With PBEsol ΔSCF on r²SCAN+rVV10 geometries, we obtain for a C atom (in a molecule with no bond to the surface; bonded to H, O and 2 C) of intact adsorbed iPrOH on amorphous SiO₂ with a surface OH density of 4.1 nm⁻² (surface coverage 0.69 nm⁻²) (remark: not checked against measurements; one small patch, and a learned potential made the glass; the surface is metastable, as it has a lower form) a core-level C 1s binding-energy shift (relative to C bonded to H, O and 2 C in gaseous iPrOH) of -0.26 eV.

Calculations on the band of the C-H stretch of CH bonded to two C and Ru (5 modes per cell) at the reacting site after the step Si-H* + RuCp2 → Si-Ru(C5H5)* + CpH on Si(100)-(2×1):H with one H bonded to each Si of every dimer (cell area 1.2 nm²) with r²SCAN+rVV10 (remark: not checked against measurements; this method's intensities are noisy on Si and Ge, and weak ones by twofold or more; the product may have lower forms) yield an infrared intensity per cell for polarization perpendicular to the surface of 0.7 km/mol.

With binary-encounter-Bethe (BEB) theory on Hartree-Fock orbitals with an ωB97M-V threshold, we obtain for gaseous PdCl2(PMe3) (name: dichloro(trimethylphosphine)palladium) (remark: not checked against measurements; Hartree-Fock's electronic state may differ from DFT's) a peak value of the total electron ionisation cross-section Q_ion of 22.6 Å² and an electron energy at the peak of the ionisation cross section of 76 eV.

With RPBE//r²SCAN+rVV10, we obtain for the reaction 1/2 N2(g) → N(surface) on Ru(0001) + 15.9 N/nm² (adsorbed on the bare surface) (0.76 nm² surface cell) (remark: r2SCAN+rVV10 missed its lab check; a rebuilt layer, which a real surface needn't reach) a mean reaction energy between zero coverage and this coverage of 0.40 eV and a mean energy of reaction for raising the coverage from 11.9 per nm² to this value of 1.02 eV.

Calculations on the gas-phase dissociative electron attachment e⁻ + Ru(allyl)2(CO)2 → Ru(allyl)(CO)2⁻ + allyl with r²SCAN-D4//ωB97X-D3(BJ) (remark: not checked against measurements) yield a thermochemical threshold at 0 K of 0.39 eV.

Calculations on the reaction Mo(CO)6 → Mo(CO)5* + CO* (with further changes of bonds) on bare TiSi₂(001) in the C54 phase (cell footprint 1.57 nm², gas pressure set to 10 Pa) with transition-state theory on optB88-vdW//r²SCAN+rVV10 (remark: r2SCAN+rVV10 missed its lab check on sticking probabilities; other bonds change too; the slab has a lower form) yield a log10(k_−1/s⁻¹) for the reverse step at 250 °C of 7.3.

With transition-state theory on ωB97M-V//r²SCAN+rVV10, we obtain for the reaction butanal → butanal* (bound by its C and its O) on a-WO₃ with 4.1 OH/nm² (W native oxide model) (cell footprint 1.46 nm², gas pressure set to 10 Pa) (remark: r2SCAN+rVV10 missed its lab check on sticking probabilities; a higher saddle may lie on the way; an unconfirmed saddle; from a constrained structure, not a true saddle; one patch of a glass that a learned potential made; the product can fall back, so it assumes a further step that takes 1 s; with estimated vibrations) a log10 of the net turnover frequency in s⁻¹ at 150 °C, neglecting competing reactions of -10.2, a log10 of the net turnover frequency in s⁻¹ at 250 °C, neglecting competing reactions of -11.0, a log10 of the net turnover frequency in s⁻¹ at 350 °C, neglecting competing reactions of -11.6 and a log10 of the net turnover frequency in s⁻¹ at 450 °C, neglecting competing reactions of -12.0.

Calculations on gaseous BCl2(NCO) (name: dichloro(isocyanato)borane) with CCSD(T)//ωB97X-D3(BJ) (remark: not checked against measurements) yield an IE_v of 11.65 eV, an adiabatic ionisation energy of 11.37 eV, an adiabatic electron affinity EA_ad of 0.54 eV and a vertical detachment energy (VDE) of the anion of 1.68 eV.

Calculations on germanium-doped ZrO₂ in the polar Pca2_1 phase, Ge on 6.25% of cation sites ((111) film, 0% biaxial strain, Zr₃₀Ge₂O₆₄ SQS cell, homogeneous polarization switching with polar and spacer layers interchanged) with r²SCAN+rVV10 yield a mean displacement of the anion sublattice relative to the cation sublattice of 0.472 Å and an anion effective charge Z_eff averaged over its displacement of -1.94 e.

With ωB97M-V//ωB97X-D3(BJ), we obtain for the gas-phase ion-pair formation e⁻ + c-C3F6 → C3F5⁺ (SMILES F[C]1C(F)(F)C1(F)F) (rearranged) + F⁻ + e⁻ (parent molecule: hexafluorocyclopropane) (remark: not checked against measurements) a thermochemical threshold at 0 K of 8.20 eV.

Calculations on CH2CHCHCCH2 adsorbed on Ni/Si-terminated NiSi(010) (axes b < a < c) with r²SCAN+rVV10//rev-vdW-DF2 (remark: the same calculation in rev-vdW-DF2 missed its lab check) yield an E_ad (negative = bound) of -3.94 eV and an E_form using CH₄ gas and H₂ gas as references of 4.07 eV.

With r²SCAN-D4//ωB97X-D3(BJ), we obtain for the gas-phase dissociative ionization e⁻ + GeBr3 → GeBr2⁺ + Br + 2 e⁻ (remark: not checked against measurements) a thermochemical threshold at 0 K of 11.21 eV.

With HISS, we obtain for Re on Ga's site in wurtzite GaN (P63mc) (net spin 1 μB at charge +1 and 0 μB at charge 0) (remark: such barriers missed their lab check, and real ones can be far lower) a ΔE_b for electron capture, q = +1 (classical, from potential energy curves along the configuration coordinate) of 0.04 eV and a ΔE_b for e⁻ capture (Marcus), initial charge state +1 of 0.04 eV.

With transition-state theory on RPBE//r²SCAN+rVV10, we obtain for the etch step *AlF + *F → AlF2(g) (the Al is an adatom, and takes F from the terrace) on Al(111) whose terrace holds 0.9 F atoms per nm² (1.10 nm² surface cell) (remark: not checked against measurements; the products lie above the transition state; the saddle may be that of another motion) a common logarithm of k in s⁻¹ from the starting state of the path, 25 °C of 11.5, a common logarithm of k in s⁻¹ from the starting state of the path, 250 °C of 11.8 and a common logarithm of k in s⁻¹ from the starting state of the path, 600 °C of 12.0.

With DFT-PBEsol, we obtain for a 3-atom Mo cluster on monolayer WS2 (lowest form found, unreacted with the surface) (remark: the same calculation in r2SCAN+rVV10 missed its lab check; the flat form isn't level) a cluster binding energy per atom vs. separated adatoms on the surface (positive = bound) of 1.99 eV, an adatom detachment energy (one atom, final state an isolated adatom) of 3.06 eV, an energy per atom relative to the bulk metal of 3.62 eV and an E_b/n relative to isolated gas-phase atoms (positive = bound) of 3.50 eV.

With RPBE, we obtain for Mo/Mo(110), single adatom at a close-packed step with alternating Mo and Cu edge atoms (remark: the same calculation in r2SCAN+rVV10 missed its lab check on barriers; the adatom is metastable, as it's lower once it enters or rearranges the surface; the added element's arrangement is assumed) a migration barrier on the upper terrace, by hopping of 0.626 eV, a migration barrier along the step bottom, by hopping of 0.667 eV, an interlayer hopping barrier E_a, upper step edge → lower terrace of 1.755 eV, an Ehrlich–Schwoebel barrier for hopping (step-descent saddle energy minus terrace saddle energy) of 1.642 eV, a descent saddle-point energy for the exchange mechanism, relative to the upper-edge adsorption site of 0.476 eV and an E_ES (exchange), descent saddle relative to terrace saddle of 0.363 eV.